First-principles data

methylated amorphous SiO2 (a model of SiOCH), with 2.8 Si-CH3 and 1.4 OH per nm², reaction O-H* + Ta(NtBu)(NMe2)3 → O-Ta(NtBu)(NMe2)2* + HNMe2 (Ta(NtBu)(NMe2)3 = (tert-butylimido)tris(dimethylamido)tantalum) at a full inhibitor layer of (dimethylamino)trimethylsilane (bound by SiMe3(NMe2) + H* → SiC3H9* + C2H7N; 0.7 per nm²), 1.45 nm² cell, gas at 10 Pa; transition-state theory on r2SCAN+rVV10 (remark: not checked against measurements; one patch of a glass that a learned potential made; the slab may have a lower form; with estimated vibrations); activation energy for reaction out of the adsorbed state from the Arrhenius equation at 250 °C: 0.58 eV; log10 A (s⁻¹), reaction from the adsorbed state, 250 °C: 12.6; common logarithm of the forward reaction rate coefficient (per second, from the adsorbed state) at 250 °C: 7.1; log10(k_−1/s⁻¹) for the reverse step at 250 °C: 5.2; log10 of the reactive uptake coefficient at 250 °C: -4.8